compound; space group; case; theory; remark; result
NbMo5PtAg; Pmm2; neutral antisite Mo on the Nb sublattice, supercell of 32 atoms; DFT-r2SCAN; -; "mean outward relaxation of the nearest neighbours around the defect -0.018 Å; maximum host-atom displacement 0.040 Å"
CuSnAsS4; Imma; neutral antisite Cu on the Sn sublattice, supercell of 28 atoms; DFT-PBEsol; -; calculated HOMO-LUMO gap 0.000 eV
V7Ir; I4/mmm; Ti substituting for V (site 2 of 3), 1 in 28; DFT-HSE06; doubtful: it includes the strain energy of another functional's geometry; substitutional energy 0.67 eV
Ta3GeSi5; -; (001) film, about 13 Å thick ({0001} on the underlying hexagonal axes), with Ga for the outermost Si; DFT-PBEsol; -; "average distance from each atom to its closest neighbor 2.600 Å; vertical distance between the top and bottom atoms 11.48 Å; d_NN between a substituted site and the rest of the film 2.718 Å"
KAgSe; P4/nmm; neutral vacant Ag site, supercell of 24 atoms; DFT-r2SCAN; -; "mean outward relaxation of the nearest neighbours around the defect 0.013 Å; maximum host-atom displacement 0.146 Å"
Mg3YRhNi7; R3m; substitutional Au on the Rh site, 1 in every 4 substituted; DFT-r2SCAN; -; substitutional energy 0.00 eV
Mn2Ru5RhGa4; Cm; -; DFT-r2SCAN; not the ground state; atomic volume 13.4 Å3/atom
AgCu2; Fd-3m; neutral antisite Ag on the Cu sublattice, supercell of 48 atoms; DFT-r2SCAN; -; "mean outward relaxation of the nearest neighbours around the defect 0.076 Å; maximum host-atom displacement 0.087 Å"
TaSn3S6Se2; -; neutral vacant S site (site 3 of 6) in a sheet, supercell of 36 atoms; r²SCAN+SOC; doubtful; workfunction 5.07 eV
wolfram; -; Sb on a lattice site, 1 in every 32 substituted; optB88-vdW; doubtful: it includes the strain energy of another functional's geometry; substitutional energy 2.53 eV
copper(II) tantalate; Immm; -; EV93; -; highest spin moment of any atom 0.613 μ_B
Ca3Cu2O5; Immm; substitutional F on the O site (site 3 of 3), x_F = 10%; DFT-r2SCAN; -; "lattice constant a 3.204 Å; cell parameter along the b axis 3.854 Å; lattice constant c 19.89 Å; mean dopant–neighbour distance over the 2 closest atoms 1.995 Å; volume change per atom 1.585 %"
Ti3CrMn4; P4/mmm; -; DFT-PBEsol; -; "spin polarization ratio near the Fermi energy -13.83 %; highest spin moment of any atom 0.386 μ_B"
HfRh6Sb; P4/mmm; -; r²SCAN-L; -; mean density of states in a window of roughly ±0.4 eV centred on E_F 0.732 states/eV per atom
BaGaP2O8; C2/m; substitutional S on the P site, 1 in every 8 substituted; r²SCAN+D4; doubtful: the average over energy may be far from the value at the Fermi level itself, and can even change the other way; mean density of states in a window of roughly ±0.4 eV centred on E_F 0.595 states/eV per atom
BaMg2As2O8; R-3; substitutional Mo on the As site, 1 in every 8 substituted; DFT-PBEsol; -; net spin magnetic moment per cell 0.936 μ_B
ordered SnSe0.25Te0.75; P2/c; neutral vacant Te site (site 3 of 3), vs. pure elements, 32 atoms/cell; DFT-HSE06; doubtful: it includes the strain energy of another functional's geometry; E_form 1.80 eV
Zr2PdAl2; P4/mbm; (1 0 0) surface, 19.4 Å thin film; DFT (LDA); -; mean density of states in a window of roughly ±0.2 eV centred on E_F 0.613 states/eV per atom
La3Se4; I-43d; I substituting for Se, 1 in 16; DFT-HSE06; -; substitutional energy 2.00 eV
Ca2PtAu; Amm2; (0 1 0) surface, 3.9 Å thin film; rev-vdW-DF2; -; workfunction 2.66 eV
vanadium(III) oxyfluoride; P41212; (0 0 1) surface, 4.6 Å thin film; HSE12; -; calculated band gap E_g 2.91 eV
Ti2GaC MAX phase; -; substitutional Fe on the Ga site, 1 in every 8 substituted; DFT-HSE06; doubtful; net spin magnetic moment per cell 1.817 μ_B
Ca2HfPt4Ga3; P-4m2; -; r²SCAN+SOC; -; mean density of states in a window of roughly ±0.4 eV centred on E_F 0.475 states/eV per atom
MoNi2; -; thin (001)-oriented layer, thickness ≈ 8 Å, indexed as {0001} in the underlying hexagonal cell; DFT-r2SCAN; -; workfunction 5.00 eV
Zr5Sb4; P63/mcm; substitutional Hf on the Zr site (7-fold site), x_Hf = 10%; SCAN; -; mean density of states in a window of roughly ±0.4 eV centred on E_F 0.566 states/eV per atom
Ga3PAs2; Cmc21; (1 1 0) surface, 11.6 Å thin film; r²SCAN+SOC; doubtful: it includes the strain energy of another functional's geometry; surface energy per unit area 0.67 J/m^2
CaCu5-type YFe5; -; substitutional Sc on the Y site, 1 in every 6 substituted; DFT-r2SCAN; -; "mean density of states in a window of roughly ±0.4 eV centred on E_F 0.738 states/eV per atom; spin polarization ratio near the Fermi energy -60.10 %; net spin magnetic moment per cell 72.58 μ_B; highest spin moment of any atom 2.840 μ_B"
HgMnF6; R-3; -; DFT-PBEsol; -; highest spin moment of any atom 2.482 μ_B
Sc5Sb3S; P63/mcm; substitutional In on the Sc site (8-fold site), x_In = 5%; DFT-r2SCAN; -; "lattice constant a 8.500 Å; lattice constant c 6.189 Å; mean dopant–neighbour distance over the 8 closest atoms 3.112 Å; volume change per atom 1.041 %"
LiAgHgSiSe4; Pc; -; PET-MAD-S 1.6 (machine-learned potential); -; formation energy per atom -0.59 eV atom⁻¹
Hf4C2SbTe; P-6m2; substitutional B on the C site, 1 in every 8 substituted; optPBE-vdW; -; substitutional energy 0.44 eV
SrCuP; P-6m2; (11-20) surface, 18.2 Å thin film; r²SCAN-L; -; mean density of states in a window of roughly ±0.2 eV centred on E_F 0.124 states/eV per atom